DFT results

Q: What does DFT-r2SCAN give for Y2Pt4GeSi3 (P-4m2)?
A: The bulk modulus B0 is 162 GPa.

Q: What does r2SCAN+rVV10 give for Sn5SbTe4 (I4/mmm)?
A: The width of the photon-energy range with hyperbolic dispersion is 0.00 eV and the average imaginary part of the interband relative permittivity (800–2500 nm) is 55.

Task: estimate the DFT-HSE06 result for Eu3MgTa2O9 (P-3m1).
Answer: theoretical lowest direct bandgap 2.01 eV

Task: estimate the r2SCAN+U shifted to the HSE06 gap result for PbCd2Ni6Te3O18 (P63/m).
Answer: refractive index extrapolated to infinite wavelength 2.08, high-frequency dielectric constant ε∞ 4.31, 589 nm refractive index 2.13, birefringence in the long-wavelength limit 0.016, 589 nm birefringence 0.012 and reciprocal dispersive power 26

Q: What does r2SCAN+rVV10 give for Mg6RhBi2 (Immm)?
A: The D(EF) is 0.28 per eV per atom.

Task: estimate the r2SCAN+rVV10 result for InSbSe (Cm).
Answer: C11 68.1 GPa, C12 21.3 GPa, C13 19.5 GPa, C22 88.0 GPa, C23 25.1 GPa and C33 36.5 GPa

Q: What does DFT-r2SCAN give for LuMoO4Br (P-1)?
A: The C11 is 105 GPa, the C12 is 31.1 GPa, the C13 is 40.4 GPa, the C22 is 142 GPa, the C23 is 27.5 GPa and the C33 is 123 GPa.

Task: estimate the DFT-r2SCAN result for BaMgCuGa (R3m).
Answer: bare Drude plasma energy 3.43 eV, minimum unscreened plasma energy over polarizations 2.71 eV, position of the lowest plasmon resonance 9.72 eV, LSPR quality factor −ε′/ε″ (λ = 633 nm) 0.52, solar absorptance of an opaque sample 44 % and visible light transmittance of a 10 nm film 44 %

Q: What does r2SCAN+rVV10 give for the 155Gd Mössbauer spectrum of NaGdPo2 (R-3m)?
A: The Gd Mössbauer isomer shift with respect to a source in SmPd3 is 0.54 mm/s, the quadrupole coupling eQV_zz at the Gd site is -0.17 mm/s, the principal EFG component Vzz at the Gd site is -0.38 ×10²¹ V/m² and the gadolinium electric field gradient (EFG) asymmetry parameter is 0.17.

Task: estimate the DFT-r2SCAN result for La2PdAu3Ga4 (P-4m2).
Answer: La 5d partial density of states at the Fermi level per eV per La atom 0.85, La 4f partial density of states at the Fermi level per eV per La atom 0.087, Pd 4d partial density of states at the Fermi level per eV per Pd atom 0.27, Au 5d partial density of states at the Fermi level per eV per Au atom 0.11, Ga 4s partial density of states at the Fermi level per eV per Ga atom 0.042 and Ga 4p partial density of states at the Fermi level per eV per Ga atom 0.48

Task: estimate the r2SCAN+U result for MnInVF6 (C2).
Answer: magnetization 0.54 T

Task: estimate the r2SCAN+rVV10 shifted to the HSE06 gap result for C11H11Cl2N3O3 (P-1).
Answer: direct absorption edge (α = 1 μm⁻¹) 3.70 eV, theoretical absorption onset relative to the band gap 0.18 eV, direct absorption edge (α = 10 μm⁻¹) 3.70 eV, α_direct at λ = 589 nm 0.00 per μm and η_max of an ideal 0.5 μm thick solar cell (direct transitions only) 0.5 %